Computed values

formula	space group	system	functional	remark	result
atomic oxygen overlayer on the iridium (100) surface	-	lateral cell area: 1.19 nm²	optB88-vdW//rev-vdW-DF2	-	E<sub>f</sub> per adsorbate at 14.3 nm⁻² (average, referenced to O<sub>2</sub>(g)) -1.56 eV; E<sub>f</sub> per adsorbate at 15.9 nm⁻² (average, referenced to O<sub>2</sub>(g)) -1.25 eV
perovskite BaZrO3 with 2 Ga for Zr and 1 O vacancy in 8 formula units	-	lowest arrangement found, stress-free, space group Amm2, pseudocubic axes a ≤ b ≤ c	PBEsol	not checked against measurements	a 4.114 angstrom; lattice parameter b 4.114 angstrom; c lattice parameter 4.171 angstrom; unit-cell volume per formula unit (V/Z) 70.61 Å^3; average cation–anion–cation bond angle between linked octahedra 170.3 °; largest cell-angle deviation Δθ<sub>max</sub> from 90° 0.1 °
wurtzite aluminum nitride	P6<sub>3</sub>mc	Ti–Be complex (Ti<sub>Al</sub>–Be<sub>Al</sub>), q = -1, S = 1/2, approximate Cs symmetry	PBEsol on HSE06 geometries	-	integrated spin density summed over all Al sites 0.10 electrons; integrated spin density summed over all Be sites 0.00 electrons; integrated spin density summed over all N sites 0.11 electrons; integrated spin density summed over all Ti sites 0.79 electrons
diamond cubic Si	Fd-3m	Zn on Si's site next to interstitial Fe, in its lowest form at each charge	r²SCAN	-	relaxation volume (charge state -1, electron reservoir at the VBM) 3.2 Å^3; relaxation volume for q = -1, E<sub>F</sub> at the CBM 6.0 Å^3; slope of defect formation energy vs. (001) biaxial tensile strain, charge state -1, Fermi level at VBM -24 meV/%; lowest slope of formation energy vs. tensile strain among defect orientations, uniaxial stress along [110], charge -1, Fermi level at the valence band maximum -18 meV/%; max ∂E<sub>form</sub>/∂ε for [110] uniaxial stress, tension positive, maximum taken over orientations, charge state q = -1, ε<sub>F</sub> = VBM -5 meV/%
SiO2 on Si0.75Ge0.25(001) strained to Si	-	Si dangling bond (backed by two Si and one Ge, a model of the Pb1 centre) with added Cl near the interface, 1.0 Å into the Si0.75Ge0.25 from interface 1	r²SCAN	one site in one model; the site was built around H, so may be tight; a lower structure may be missing; its depth differs with its charge; not checked against measurements	passivation energy ΔE<sub>pass</sub> w.r.t. molecular Cl<sub>2</sub> at E<sub>F</sub> − E<sub>VBM</sub> = E<sub>g</sub>/2 in Si<sub>0.75</sub>Ge<sub>0.25</sub> (< 0 if exothermic) -1.90 eV; passivation energy E<sub>pass</sub> (HCl in, 1/2 H<sub>2</sub> out, negative = exothermic) at midgap Fermi level of Si<sub>0.75</sub>Ge<sub>0.25</sub> -0.94 eV
β-Si<sub>3</sub>N<sub>4</sub>(0001) surface with 6.0 NH<sub>2</sub>/nm² and 6.0 NH/nm²	-	one impact of a neutral 50 eV Ar atom, incident along the normal, on a line that passes 1.55 Å from H 0.1 Å above the top and 0.40 Å from H 0.8 Å below the top, slab at 0 K	r2SCAN molecular dynamics	not checked against measurements; one trajectory, not a mean	kinetic energy retained by the reflected argon 5.09 eV; E<sub>out</sub>/E<sub>in</sub> for reflected Ar 10.2 %; off-normal exit angle of the reflected Ar projectile 18 °; angular deflection of the scattered argon from its initial direction 162 °
CaMgSi<sub>2</sub>O<sub>6</sub> with an amorphous structure	-	one N2 molecule, energetically preferred site in one glass model, centered 1.94 Å from the nearest atom of the unperturbed network, closest approach N–Mg at 2.33 Å	r2SCAN+rVV10	not checked against measurements; a learned potential made the glass; bonds of the glass change	solution energy E<sub>sol</sub> (gas-phase reference, negative = bound) 0.53 eV; change in zero-point energy on dissolution 0.06 eV
fluorine in-diffusion at Nb(110)	-	1.6 × 10¹⁴ F atoms/cm², migration from the most favorable site no deeper than 2.15 Å to the most favorable one 2.15–4.3 Å deep	RPBE + harmonic transition-state theory on rescaled rev-vdW-DF2 geometries and vibrations	not checked against measurements; a lower minimum on the outer side makes the barrier from there higher; almost no barrier, so only a formal rate	log10 k (k in s⁻¹) at 200 °C 12.7; log10 k (k in s⁻¹) at 300 °C 12.7; log10 k (k in s⁻¹) at 400 °C 12.7
transition state in the aqueous cleavage of the Ge-H bond of GeH2(SiH3)-H (a cluster model of SiGe) by F⁻ with NH4⁺	-	3 further explicit waters, etchant at 1 mol/L, its parts already together, direct path with no adduct; at this point: Ge-F forms, Ge-H breaks and H transfer	ωB97M-V/SMD//B3LYP-D4	-	WBI of the Ge–H bond to the leaving group 0.28; central Ge atomic charge (IAO) 0.56 e; intrinsic atomic orbital (IAO) charge of the departing hydrogen -0.22 e; Ge-F Wiberg bond order (forming bond) 0.38
interstitial In in amorphous Ta<sub>3</sub>N<sub>5</sub>	-	charge state +3, averaged over the lowest-energy site in each cell	r²SCAN	this method missed its lab check; a learned potential made the glass	NN distance around In 2.16 angstrom
CNH* → CN* + H*, Al/Cu-terminated θ-CuAl<sub>2</sub>(101)	-	-	rev-vdW-DF2	this method missed its lab check; a much lower path may exist	activation barrier relative to the adsorbed reactant 1.22 eV
amorphous multicomponent oxide with In, Ga and Zn cations in a mole ratio of 1:1:4	-	Zn atom (bonded to 4 O at 1.92 to 2.05 Å) (the lower in coupling of 2 such), defect-free, melt-quenched sample 5	HSE06 on r2SCAN geometries	such values missed their lab check; a learned potential made the glass	C_Q(⁶⁷Zn) -17.2 MHz
clean GaN(10-10), with one Si atom in the nearest like top site that isn't bonded to the site	-	reaction Ga(CH3)3(g) → Ga(CH3)2* + CH3* (dissociative adsorption; Ga(CH3)2 goes to the N atom and CH3 to the Ga atom) at two bonded surface atoms (bare Ga and bare N), 1.32 nm² cell	r2SCAN+rVV10	this method missed its lab check on barriers; no saddle was found	activation barrier from the start of the path 0.00 eV
wurtzite gallium(III) nitride	-	substitutional Ca impurity at the Ga site (Ca<sub>Ga</sub>), charge 0, spin 1/2, about Cs symmetry, nucleus: Ga with 4 N at 1.93 to 1.95 Å, 3.38 Å from the atom with the most spin	PBEsol on HSE06 geometries	-	⁶⁹Ga quadrupole coupling constant -2.34 MHz; spin density integrated over the atom's Voronoi cell -0.001 electrons
structural model 2 of SiO<sub>2</sub> on (001)-oriented Si	-	Si atom (bonded to 3 O at 1.61 to 1.65 Å and 1 Si at 2.49 Å; 1.2 Å from the defect's centre; 5.6 Å into the amorphous SiO2 from the other interface) at an O vacancy (charge 0; 5.2 Å into the amorphous SiO2 from the interface) in a stack	r2SCAN ΔSCF on HSE06 geometries	atoms' shifts narrowly missed their lab check; one small model of the interface; the frozen core made Si's shifts 12% too large in test molecules; includes this model's interface dipole	Si 2p core-level shift relative to the mean binding energy inside defect-free Si 3.68 eV
amorphous In-Ga oxide (In:Ga = 1:5)	-	O atom (bonded to 1 In and 2 Ga; 3.52 Å from the defect) at interstitial H (charge -1; as H on metal; nearest metals Ga at 1.5 Å, Ga at 2.6 Å, Ga at 2.7 Å, In at 2.8 Å and Ga at 3.1 Å)	HSE06 on r2SCAN geometries	such values missed their lab check; a learned potential made the glass; usually not the lowest form at this charge; includes a lasting rearrangement of the glass	¹⁷O quadrupole coupling constant (C_Q) 3.84 MHz
hydroxylated rutile SnO2(110), with 4.7 terminal OH and 4.7 bridging OH per nm²	-	reaction O-Sn(OMe)3* + H2O → O-Sn(OH)(OMe)2* + MeOH (co-reactant's ligand exchange; following O-H* + Sn(OMe)4 → O-Sn(OMe)3* + MeOH; the grafted Sn is bonded to one O and one OH of the surface), 1.29 nm² cell	r2SCAN+rVV10	sensitive to the slab's thickness; the starting surface has a lower form	position of the slab's highest filled level on the vacuum scale following the reaction and release of any volatile product -6.39 eV; vacuum-referenced LUMO level of the slab after the step and desorption of any gaseous product -5.30 eV; Δμ<sub>⊥</sub> per cell after the step vs. the surface before it (positive outward, any gas product removed) -0.05 e Å
half-monolayer (2×1) phase of O in triply coordinated sites on Mo(110)	-	C atom (bonded to 2 H, O and C; C-O 1.47 Å, C-C 1.51 Å; one of 2 alike) of intact adsorbed Si(OEt)4, surface coverage 0.89 nm⁻²	r2SCAN+rVV10	at best metastable, as a reacted form is lower	shortest C–H bond 1.09 angstrom; longest C–H bond 1.10 angstrom; height along the surface normal, measured from the adsorbate-free slab's topmost heavy atom 2.0 angstrom
zinc-blende gallium(III) phosphide	F-43m	vacancy–Si complex (V<sub>Ga</sub>–Si<sub>Ga</sub>), q = -1, S = 1/2, approximately C1 symmetry	DD-PBE0 on HSE06 geometries	-	integrated spin density summed over all Ga sites 0.10 electrons; integrated spin density summed over all P sites 0.90 electrons; integrated spin density summed over all Si sites 0.00 electrons
4H-silicon carbide	P6<sub>3</sub>mc	N–N complex (N<sub>i</sub>–N<sub>i</sub>), ground-state structure at each charge state q	HSE06	not checked against measurements	(0/2−) thermodynamic transition level above the valence band edge 2.77 eV; pressure coefficient of the energy separation from the VBM up to the (0/-2) level 2 meV/GPa; d[E<sub>C</sub> − ε(0/-2)]/dP 0 meV/GPa
reaction Ti(N(CH3)2)3(Cp)* + H* → Ti(N(CH3)2)2(Cp)* + HN(CH3)2* on N/Ti-terminated TiN(100)	-	-	harmonic transition-state theory on RPBE//rev-vdW-DF2	-	lg(k<sub>f</sub>/s⁻¹) at 200 °C, site-normalised, unit coverages 2.3; lg(k<sub>f</sub>/s⁻¹) at 300 °C, site-normalised, unit coverages 4.2; lg(k<sub>f</sub>/s⁻¹) at 400 °C, site-normalised, unit coverages 5.6; log10(k<sub>rev</sub>/s⁻¹) at 300 °C, per site at unit coverages -12.1
bilayer of GaSe-type Ga2SeTe (Se-Ga-Ga-Te from the bottom) on SnSe2 in AbC AbbA stacking	-	anion positions in capital letters, lowest plane first, strained to remove the lattice mismatch	optB86b-vdW	not checked against measurements; rough, as the gap is nearly or fully closed	valence-band maximum (VBM) vs. vacuum above the slab -5.035 eV; conduction band edge E<sub>c</sub> relative to the vacuum level on the upper side -4.984 eV
reaction [Au(NH<sub>2</sub>OH)(H<sub>2</sub>O)]⁺(aq) ⇌ [Au(NH<sub>2</sub>OH)(OH)](aq) + H⁺(aq)	-	ligand, in any protonation state: hydroxylamine	ωB97M-V/SMD//B3LYP-D4 with 12 explicit outer waters	this method missed its lab check; the method's mean absolute error on like measurements is 1.6 log units	dissociation constant (pKa, 25 °C) 6.6; standard Gibbs free energy change for the reaction at 25 °C 37.9 kJ/mol
zinc-blende cadmium telluride	F-43m	substitutional Ti impurity at the Cd site (Ti<sub>Cd</sub>), ground-state structure at each charge state q	HSE06	not checked against measurements	relaxation volume of the defect with charge 0 -1.2 Å^3; strain derivative of the formation energy in charge state 0 under tensile biaxial strain in the (001) plane 2 meV/%; slope of defect formation energy vs. axial tensile strain, uniaxial stress in the [110] direction, q = 0 1 meV/%
Ga-Zn-O in the amorphous phase (Ga:Zn at. ratio 1:5)	-	Zn atom (bonded to 4 O; 2.46 Å from the defect) at interstitial H (charge +1; as a hydroxyl; nearest metals Zn at 2.5 Å, Zn at 2.5 Å, Ga at 2.7 Å, Zn at 2.9 Å and Zn at 3.3 Å)	r²SCAN	such values missed their lab check; a learned potential made the glass	C_Q(⁶⁷Zn) -14.1 MHz; asymmetry parameter η of the electric field gradient tensor 0.19
gaseous SiEt2	-	name: diethylsilicon	binary-encounter-Bethe (BEB) theory on G0W0 levels//ωB97X-D3(BJ)	this method missed its lab check	peak total electron-impact ionisation cross-section 16.4 Å²
Aurivillius-phase SBT	Cmc2<sub>1</sub>	Ag at an interstitial site (Ag<sub>i</sub>)	HSE06	a lower state may be missing; less sure for a partly filled d or f shell; the host's gap is unsure; this method missed its lab check	(3+/+) thermodynamic transition level above the valence band edge 1.02 eV; (3+/+) thermodynamic transition level below the conduction band edge 2.74 eV
amorphous In-Zn oxide (In:Zn = 2:1)	-	In atom (with a share of the trapped electrons; neighbours O at 2.16, 2.16, 2.29 and 2.34 Å; nearest metal In at 3.08 Å; 2.77 Å from the defect) at interstitial H (charge -1; as a hydroxyl; nearest metals Zn at 2.3 Å, In at 2.5 Å, In at 2.7 Å, In at 2.8 Å and In at 2.9 Å)	LAK on r2SCAN geometries	such values missed their lab check, which had only other elements; a learned potential made the glass; it may ionize in a larger cell; metals trap two of the electrons, and in HSE06 such forms are almost never as stable as charge +1; the sign means little, as η is near 1	nuclear quadrupole interaction constant C_Q(¹¹⁵In) 223 MHz; asymmetry parameter η of the electric field gradient tensor 0.90
h-BN	P63/mmc	Al on B's site next to O on N's site, at the measured lattice, charge 0, spin 1/2, about Cs symmetry, nucleus: B with 3 N at 1.44 to 1.45 Å, 2.51 Å from the atom with the most spin, mean of 2 alike	r2SCAN on HSE06 geometries	in a test radical the isotropic part was over 25% off the all-electron value	¹¹B isotropic HFCC -0.67 MHz; dipolar hyperfine coupling T of ¹¹B (A∥ = a<sub>iso</sub> + 2T) -0.79 MHz
bare Co(0001)	-	C atom (bonded to H and 2 N; C-N 1.32 to 1.34 Å) of intact adsorbed 1,2,4-triazole, coverage 1.19 per nm²	r2SCAN+rVV10	-	internuclear distance of the carbon-hydrogen bond 1.08 angstrom; height along the surface normal, measured from the adsorbate-free slab's topmost heavy atom 4.2 angstrom
hydroxylated wurtzite ZnO(0001) (5.6 bridging OH nm⁻²)	-	reaction OH* + tBuOH → OtBu* + H2O (surface group's replacement), lateral cell area of 1.08 nm²	r2SCAN+rVV10	the polar slab has an unscreened field; the product isn't quite the equation's	product-state bond length of the newly formed Zn–O bond 1.91 angstrom
Ru(C<sub>2</sub>H<sub>4</sub>)Cl(CO)<sub>3</sub>* → RuCl(CO)<sub>3</sub>* + C<sub>2</sub>H<sub>4</sub>* on Al/Ru-terminated RuAl(110)	-	-	harmonic transition-state theory on rev-vdW-DF2	this method missed its lab check on barriers; a ligand is bound by another atom than usual; no saddle was found on the path	log10 k<sub>fwd</sub> (s⁻¹) at 200 °C 5.4; log10 k<sub>fwd</sub> (s⁻¹) at 300 °C 7.5; log10 k<sub>fwd</sub> (s⁻¹) at 400 °C 9.0